Compound, Space group, System, Method, Remark, Result
TaSi2, #180, "isolated 0.43 nm thick (10-11) slab, 11 atomic planes thick, silicon outermost on each side, initially 0.67 Å from the silicon plane beneath", r²SCAN, "magnetic here, unlike the bulk, perhaps spuriously", geometry-optimised interlayer separation (layers 1 and 2 from the top) 0.202 Å; geometry-optimised interlayer separation (layers 2 and 3 from the top) 0.521 Å; geometry-optimised interlayer separation (layers 3 and 4 from the top) 0.584 Å
a-InGaZnO (In:Ga:Zn = 1:1:2), -, "O atom (bonded to 1 In and 2 Ga; 3.69 Å from the defect) at an O vacancy with one H 4.8 Å away (charge -1; as H on metal; the missing O was bonded to 1 In and 2 Zn; the metals nearest to the vacant site are In at 1.4 Å, Zn at 2.0 Å, Zn at 2.5 Å, Zn at 3.1 Å and Zn at 3.3 Å)", r²SCAN, "not checked against measurements; a learned potential made the glass; metals trap two of the electrons, and in HSE06 such forms are almost never as stable as charge +1; without the cell's charged background, about 0.2 eV higher per unit of positive charge; with the core hole its sign may differ", "initial-state O 1s core-level shift (CLS) from the mean O binding energy in the defect-free film -0.20 eV; initial-state contribution to the O 1s binding energy shift, referenced to the same atom with no defect present -0.65 eV"
Pca2₁ HfO2 with Y on 6.25% and W on 3.12% of the cation sites, -, "no applied stress, one quasirandom Hf29Y2WO64 supercell, single-domain homogeneous reversal, Pbcm-mediated, O crossing from one side of the cation planes to the other", r²SCAN+rVV10, -, average anion displacement relative to the cations 0.695 Å; effective charge of an anion over its travel -2.04 e
rutile-phase TiO2, -, "P1 structure, (101) film constrained to the SnO2 lattice, directions refer to the ideal rutile cell, single-domain response at fixed strain and 0 K", r²SCAN+rVV10 with PBEsol's Born charges and ε∞, "this method missed its lab check; functionals disagree on how polar it is; the cell is polar, so this may be a frozen ferroelectric's response; r2SCAN+rVV10 missed a lab check of how strain shifts anatase's soft mode; undoped rutile TiO2 comes out much too soft", "field-induced polarization perpendicular to the film at 1 MV/cm, for the softer field polarity 11.14 μC/cm²; out-of-plane energy storage density at 1 MV/cm (softer polarity) 5.67 J/cm³"
H-covered Ge(111) with one adatom bound to each topmost Ge, -, "etch step (*Ge)3Ge(OH) + H2O(g) + H2O(g) → (*Ge)2Ge(OH)2 + *GeH + H2O(g) (H2O breaking the Ge-Ge back bond, with a second H2O as the proton's relay), 1.25 nm² slab model", HSE06-D3(BJ)//r²SCAN+rVV10 with a ωB97M-V cluster correction, r2SCAN+rVV10 missed its lab check on barriers, E_a (from the adsorbed state) 2.96 eV; relative TS energy (separated reactants = 0) 2.13 eV; ΔE‡_rev (adsorbed products → TS) 1.67 eV
SiHCl3 on Ni/Si-terminated NiSi(111) at an initial Ni adatom coverage of 7.8 × 10¹⁴ cm⁻², -, lateral cell area: 1.16 nm², RPBE//rev-vdW-DF2, the same calculation in rev-vdW-DF2 missed its lab check on clean surfaces; an adsorbed state may be short-lived; it may split as it lands; it binds differently on the clean surface, adsorption energy difference from the bare surface (positive if weaker) -0.81 eV
a-InGaZnO (In:Ga:Zn = 1:4:1), -, "Zn atom (bonded to 4 O; to 5 O without the defect; 2.62 Å from the defect) at interstitial H (charge -1; as H on metal; nearest metals In at 1.9 Å, Ga at 1.9 Å, Zn at 2.6 Å, Ga at 2.8 Å and Zn at 3.1 Å)", r²SCAN, "not checked against measurements; a learned potential made the glass; usually not the lowest form at this charge; includes a lasting rearrangement of the glass; without the cell's charged background, about 0.2 eV higher per unit of positive charge; with the core hole its sign may differ", "initial-state Zn 1s core-level shift (CLS) from the mean Zn binding energy in the defect-free film 0.24 eV; initial-state contribution to the Zn 1s binding energy shift, referenced to the same atom with no defect present -0.04 eV"
the aqueous cleavage of the Si-Si bond of SiH2(SiH3)-SiH3 (a cluster model of silicon) by F⁻, -, "no further explicit waters, etchant at 1 mol/L, associative path", DLPNO-CCSD(T)/CBS//B3LYP-D4 plus ωB97M-V/SMD solvation, "this method missed its lab check; rough, as its top isn't a saddle; with so few waters the barrier may be far off", largest free energy barrier at 25 °C measured from the reactants or any preceding minimum 50.4 kJ/mol; decadic logarithm of the Eyring–Polanyi rate per bond in s⁻¹ at 25 °C with etchant at 1 mol dm⁻³ 4.0
Sn-alloyed BaZrO3 perovskite with 6 Sn on the Zr sublattice per 8 formula units, -, "single SQS, zero stress, space group P4/mmm", DFT-LDA, not checked against measurements; its symmetry isn't settled, calculated band gap 2.34 eV
surface obtained by adding 3.6 O atoms per nm² to bare Al(111), -, "recoil ejection of AlO from the surface, AlO with its shared ligands kicked outward normal to the surface, its Al bonded to 6 surface Al and 1 surface O atoms, its O atoms making 2 bonds to surface Al, Al 0.61 Å under the uppermost atom, 0.83 nm², 0 K, one run at 12.33 eV recoil", r²SCAN molecular dynamics, -, force on the AlO group directed back towards the surface at 7.28 fs 2.77 eV/Å; force on the AlO group directed back towards the surface at 14.6 fs 3.23 eV/Å; force on the AlO group directed back towards the surface at 22.01 fs 3.49 eV/Å; force on the AlO group directed back towards the surface at 31.16 fs 2.99 eV/Å; force on the AlO group directed back towards the surface at 40.97 fs 2.28 eV/Å; force on the AlO group directed back towards the surface at 51.33 fs 1.98 eV/Å
"silanol-terminated SiO2(101) in the α-cristobalite structure, α_OH = 4.9 OH/nm² (single silanols only)", -, "reaction O-Ni(acac)* + H2 → O-NiH* + Hacac (co-reactant's ligand exchange; following O-H* + Ni(acac)2 → O-Ni(acac)* + Hacac; the grafted Ni is bonded to one O and one OH of the surface), lateral cell area of 1.63 nm²", r²SCAN+rVV10, not checked against measurements, "pre-reaction adsorption energy, negative when bound -0.09 eV; net reaction energy including product desorption, from separated reactants to separated products 2.14 eV; E_rxn at the most stable site found (separated products vs. separated reactants) 1.98 eV; energy of reaction from isolated reactants to adsorbed products, before any product desorbs 1.07 eV; energy needed to release the adsorbed product into the gas phase 1.07 eV"
(111) surface of CdF2, -, "reaction Cd* + 2 F* + 2 H2(g) → Cd vacancy + CdH2(g) + 2 HF(g) at a top Cd atom (originally bonded to 7 F), A = 1.50 nm² per surface cell", r²SCAN+rVV10, this method missed its lab check on which materials etch, "overall reaction energy, normalised to the number of atoms removed 5.25 eV"